We ran r2SCAN-D4//rev-vdW-DF2 on solid C16H41N3Si3 (SMILES CC(C)N=C(N(C(C)C)[Si](C)(C)C)N([Si](C)(C)C)[Si](C)(C)C) (molecular crystal, space group P-1, 2 formula units per primitive cell) (remark: the same calculation in rev-vdW-DF2 missed its lab check on differences between like compounds; melting and decomposition are ignored) and found that its log10 of the vapor pressure in Pa (25 °C) is -0.4, its log10 of the vapor pressure in Pa (100 °C) is 3.0, its log10 of the vapor pressure in Pa (150 °C) is 4.5, its log10 of the vapor pressure in Pa (200 °C) is 5.8 and its sublimation temperature at a vapor pressure of 1 Torr is 351 K. We ran rev-vdW-DF2 on NO* on Si/Ti-terminated Ti5Si3(0001) (remark: the program warned about an electronic state) and found that its zero-point energy change on adsorption is 0.05 eV, its work function change on adsorption (one adsorbate per 1.44 nm²) is 0.10 eV and its highest harmonic wavenumber of the adsorbate is 1066 cm-1. When the reaction 1/2 O2(g) → O(surface) on Ge(100)-(2×1)-Cl with Cl–Ge–Ge–Cl dimers, after uptake of 3.1 O per nm² (1.28 nm² cell) is calculated with HSE06//r2SCAN+rVV10 (remark: r2SCAN+rVV10 missed its lab check on metals; a rebuilt layer, which a real surface needn't reach), the mean reaction energy (from zero up to this coverage) is -2.21 eV and the mean reaction energy (from 1.6 per nm² up to this coverage) is -2.10 eV. We ran harmonic transition-state theory on rev-vdW-DF2 on the reaction (CH3)2NNH2* → N(CH3)2* + NH2* on Rh(111) precovered with 2.5 Me-amd per nm² (1.57 nm² cell, Me-amd: N,N'-dimethylacetamidinate) (remark: this method missed its lab check on clean surfaces' barriers; may be too fast, as any rise to the separated fragments isn't counted) and found that its log10 of the forward rate constant in s⁻¹ (200 °C) is 10.1, its log10 of the forward rate constant in s⁻¹ (300 °C) is 10.7 and its log10 of the forward rate constant in s⁻¹ (400 °C) is 11.1. We ran transition-state theory on HSE06-D3(BJ)//r2SCAN+rVV10 with a ωB97M-V cluster correction on the reaction O-Ti(OMe)3* + H2O → O-Ti(OH)(OMe)2* + MeOH (co-reactant's ligand exchange; following O-H* + Ti(OMe)4 → O-Ti(OMe)3* + MeOH; the grafted Ti is bonded to one O and one OH of the surface) on α-cristobalite SiO2(101) with a single-silanol surface concentration of 4.9 × 10¹⁴ cm⁻² (1.63 nm² cell) (remark: r2SCAN+rVV10 missed its lab check on barriers; the products lie above the transition state) and found that its log10 of the rate of crossing the barrier in s⁻¹ (from the gas at 1 Torr, per free site, 200 °C) is 4.4, its log10 of the rate of crossing the barrier in s⁻¹ (from the gas at 1 Torr, per free site, 300 °C) is 3.9, its log10 of the rate of crossing the barrier in s⁻¹ (from the gas at 1 Torr, per free site, 400 °C) is 3.5, its log10 of the rate constant of crossing the barrier in s⁻¹ (from the adsorbed state, 100 °C) is 7.1, its log10 of the rate constant of crossing the barrier in s⁻¹ (from the adsorbed state, 200 °C) is 8.1 and its log10 of the rate constant of crossing the barrier in s⁻¹ (from the adsorbed state, 300 °C) is 8.8. When Ca on Ga's site near the interface of Al2O3 on GaN(0001) (3.3 Å into the GaN from interface 1, the Ga face, (0001), of GaN against Al2O3) is calculated with TASK (remark: one site in one model; involves a charge at which the stack's own anions bond to each other; the same calculation in HSE06 missed its lab check), the transition level above valence band of GaN (+1/-1) is 0.13 eV. When the etch step (*N)Si(OH)3 + H2O(g) + H2O(g) → *NH + H2O(g) + Si(OH)4(g) (H2O breaking the last Si-N back bond, with a second H2O as the proton's relay; once the site has reacted with 2 H2O) on β-Si3N4(0001) with 6.0 OH and 6.0 NH per nm² (1.50 nm² cell) is calculated with HSE06-D3(BJ)//r2SCAN+rVV10 (remark: one edge is a state of the slab's back; the reference surface relaxed to a lower form; the surface is metastable, as it has a lower form), the lowest unoccupied level of the slab (after the step, with any gaseous product gone, relative to vacuum) is -2.05 eV. We ran r2SCAN+rVV10 on polar orthorhombic (space group No. 29) Hf0.5Zr0.5O2 with Si on 6.25% of cation sites and uncompensated V_O on 1.56% of the O sublattice (stress-free, one quasi-random Hf15Zr15Si2O63 cell, uniform polarization reversal through the tetragonal structure) (remark: the tetragonal structure is distorted) and found that its mean travel of the anions relative to the cations is 0.454 Å and its effective charge of an anion over its travel is -2.01 e. When the reaction Ti(N(CH3)2)3Cp(g) + 2 SiH3N(CH3)2(g) → TiSi2(s) + CpH(g) + 5 CH3NCH2(g) + 5 H2(g) is calculated with r2SCAN+rVV10//rev-vdW-DF2 (remark: this method missed its lab check, putting depositions too far uphill), the electronic reaction energy is 7.81 eV, the reaction free energy with each gas at 1 bar (200 °C) is 1.66 eV, the reaction free energy with each gas at 1 bar (300 °C) is 0.58 eV and the reaction free energy with each gas at 1 bar (400 °C) is -0.50 eV. We ran LC-ωPBE-D3(BJ)/SMD//B3LYP-D4 on Ge-Ge bond cleavage in Ge(GeH3)(OH)F-GeH3 (a cluster model of germanium) by OH⁻ in aqueous solution (3 further explicit waters, etchant at 1 mol/L, associative path) (remark: this method missed its lab check; the change with temperature is unreliable; ωB97M-V's barriers for Ge and SiGe are far above those from measured etch rates) and found that its log10 of the Eyring rate per bond in s⁻¹ (80 °C, 1 mol/L of etchant) is -0.2. When S_P at the Ga-core Lomer edge dislocation in GaP (space group F-43m, no. 216) (Burgers vector 1/2⟨110⟩, line along ⟨110⟩, glide plane (001), core structure: 5/7 ring, one defect per 15.4 Å of line) is calculated with r2SCAN (remark: this method missed its lab check in Si; includes the potential of a charged line, which depends on the cell; the crystal between the cell's cores is strongly sheared), the binding energy to the dislocation (positive if they attract, charge +1) is 0.98 eV. We ran LAK on r2SCAN geometries on an O atom (neighbours Ga at 1.78 Å (which has 3 O), Ga at 1.85 Å (4 O); H at 2.20 Å; 2.04 Å from the defect) at an O vacancy with one H 3.7 Å away (charge 0; as H on metal; the missing O was bonded to 3 Ga; the metals nearest to the vacant site are Ga at 1.5 Å, Zn at 2.1 Å, Ga at 2.6 Å, Ga at 3.1 Å and In at 4.0 Å) in amorphous InGaZnO_x (In/Ga/Zn molar ratio 1/4/1) (remark: a learned potential made the glass; this form is never the stable one in HSE06) and found that its net s spin on the atom (in its PAW sphere) is 0.004 electrons and its net p spin on the atom (in its PAW sphere) is 0.092 electrons. When the reaction O-AlMe2* + H2O → O-AlMe(OH)* + CH4 (co-reactant's ligand exchange; following O-H* + AlMe3 → O-AlMe2* + CH4; the grafted Al is bonded to one O and one OH of the surface) on a-Ta2O5 (4.7 OH/nm²) (1.27 nm² cell) is calculated with rev-vdW-DF2//r2SCAN+rVV10 (remark: r2SCAN+rVV10 missed its lab check on barriers; a lower path may exist; one patch of a glass that a learned potential made), the activation barrier (from the adsorbed state) is 0.99 eV, the transition-state energy (relative to the separated reactants) is 0.14 eV and the reverse barrier (from an intermediate) is 1.74 eV. We ran PBEsol + harmonic transition-state theory on rescaled r2SCAN geometries and vibrations on Ar_{i} migration in HfN (space group Fm-3m, no. 225) (at rest Ar takes a site of N and pushes that atom out, under 1 bar of Ar, as if the solution stayed dilute and no compound formed) (remark: not checked against measurements; the small cell strains the interstitial, raising its energy; the small cell strains the saddle, raising its energy; one saddle of the network is mostly a move of host atoms, with an assumed prefactor) and found that its log10 of the permeability in atoms/(m s) (100 °C) is -191.7, its log10 of the permeability in atoms/(m s) (400 °C) is -99.5 and its log10 of the permeability in atoms/(m s) (800 °C) is -56.7. We ran HSE06 on a pair made of a Ca dopant on an Al site and an O vacancy (CaAl–VO) in alpha-Al2O3 (space group R-3c, no. 167) (charge +2, spin 1/2, about C1 symmetry, nucleus: Ca with 8 O at 2.10 to 2.79 Å, part of the defect, 2.78 Å from the atom with the most spin) (remark: the isotropic part lacks core polarization) and found that its isotropic ⁴³Ca hyperfine coupling a is 2.33 MHz and its axial ⁴³Ca hyperfine coupling b (A∥ = a + 2b) is -0.23 MHz. When a Ga atom (with a share of the trapped electrons; neighbours O at 1.92, 1.97 and 2.11 Å; nearest metal Ga at 2.85 Å; 3.16 Å from the defect) at interstitial H (charge -1; as a hydroxyl; nearest metals Ga at 2.5 Å, Ga at 2.5 Å, Ga at 2.7 Å, Ga at 3.2 Å and Ga at 3.2 Å) in a-Ga2O3 is calculated with LAK ΔSCF on r2SCAN geometries (remark: not checked against measurements; a learned potential made the glass; metals trap two of the electrons; without the cell's charged background, about 0.2 eV higher per unit of positive charge), the core-level Ga 2p binding-energy shift (relative to its element's mean in the defect-free film) is -1.07 eV. When an O atom (bonded to 2 Ga and 1 Zn; 2.66 Å from the defect) at an O vacancy holding one H (charge -1; as H on metal; the missing O was bonded to 3 In and 1 Ga; nearest metals Ga at 1.8 Å, In at 2.2 Å, In at 2.4 Å, In at 2.5 Å and Ga at 3.4 Å) in amorphous InGaZnO_x (In/Ga/Zn molar ratio 2/1/2) is calculated with r2SCAN (remark: such values missed their lab check; a learned potential made the glass; it may ionize in a larger cell; metals trap two of the electrons, and in HSE06 such forms are almost never as stable as charge +1), the quadrupole coupling C_Q of ¹⁷O is 4.58 MHz and the field-gradient asymmetry η is 0.36. When an isolated slab with 6 metal-atom layers built from bulk P21/c HfO2 in the (-111) orientation (with 2 H2O taken up on each face, doped with 2 Al for Hf and 1 O vacancy per 44 Å² cell, dopants in the second cation layer) is calculated with r2SCAN+rVV10 (remark: not checked against measurements), the solution energy (taking up corundum and giving off monoclinic HfO2) is 1.186 eV per Al. When a surface N atom (bonded to 3 Al, and to Al of the adsorbate; 1.7 Å below the adsorbate-free surface's top heavy atom) beside the adsorbed product of the step N-AlEt2* + N2H4 → N-AlEt(NHNH2)* + C2H6 (earlier: AlEt3 monomer binds at N-H and loses Et as C2H6) on AlN(10-10) surface with every topmost Al capped by one NH2 and every topmost N by one H (coverage 1.08 per nm²) is calculated with r2SCAN ΔSCF on r2SCAN+rVV10 geometries (remark: its lab check passed, but had no case like this; the product may have lower forms), the core-level N 1s binding energy (from the vacuum level of the adsorbate-free surface, calibrated to one measured line) is 400.91 eV, the core-level N 1s binding-energy shift (relative to the substrate's own line) is 0.05 eV, the initial-state part of the N 1s shift (relative to the substrate's own line) is -0.01 eV and the final-state (screening) part of the N 1s shift (relative to the substrate's own line) is 0.06 eV. When SiHCl3 adsorbed on hydroxylated wurtzite ZnO(0001), with 5.6 bridging OH per nm² (coverage 0.92 per nm², reacted: split into SiHCl2 (on O) and Cl (on Zn), 1 Si-Cl bond opened) is calculated with r2SCAN+rVV10 (remark: not checked against measurements; the slab has an unscreened polarization field; other products may be lower), the reactive adsorption energy from the gas (negative if exothermic) is -3.30 eV. When a surface Co atom (bonded to 9 Co, and to O of the adsorbate; 0.1 Å above the adsorbate-free surface's top heavy atom; one of 3 alike) beside the adsorbed product of the step MoO2Cl2 → MoO2Cl* + Cl* on bare Co(0001) (coverage 1.19 per nm²) is calculated with PBEsol ΔSCF on r2SCAN+rVV10 geometries (remark: its lab check passed, but had no case like this; the product may have lower forms; about the mean of a spin-split line), the core-level Co 2p3/2 binding-energy shift (relative to the substrate's own line) is -0.18 eV. When the reaction Ge-Se + HCl → Ge-Cl + H-Se of one molecule with one Ge-Se bond in amorphous GeSe2 (at one 2.38 Å bond picked as typical, with the attacked Ge bonded to 4 Se, and the leaving Se to 2 Ge at an angle of 80° to the bond) is calculated with r2SCAN on r2SCAN+rVV10 geometries (remark: barely checked against measurements; a learned potential made the glass; probably about 0.2 eV too low, to judge by coupled cluster on molecules; the highest of 2 saddles), the transition-state energy (relative to the free gas and the empty glass) is 1.04 eV and the activation barrier (from the molecule's lowest state beside the bond) is 1.23 eV. We ran HISS on a pair made of an Al dopant on a Zn site and a Zn vacancy (AlZn–VZn) in InGaZnO4 (space group P2/m, no. 10) (with its cations ordered, net spin 1 μB at charge 0 and 0 μB at charge -1) (remark: one charge is never the lowest (negative U); the carrier changes its orbital on the way; from an extrapolated curve; such barriers missed their lab check, and real ones can be far lower) and found that its classical capture barrier from the configuration-coordinate curves (hole capture at charge -1) is 0.00 eV. When the etch step (*Si)2(*SiH)Si• + HF(g) → (*Si)2(*SiH)SiF + H(g) (the dangling bond taking F from HF) on Si(100)-2×1 with the dangling bond of every dimer atom saturated by one H (1.18 nm² cell) is calculated with r2SCAN+rVV10 (remark: its k-points omit Γ, so the gap may be too wide), the highest occupied level of the slab (before the step, relative to vacuum) is -5.11 eV, the lowest unoccupied level of the slab (before the step, relative to vacuum) is -3.98 eV, the highest occupied level of the slab (after the step, with any gaseous product gone, relative to vacuum) is -5.44 eV and the lowest unoccupied level of the slab (after the step, with any gaseous product gone, relative to vacuum) is -3.79 eV.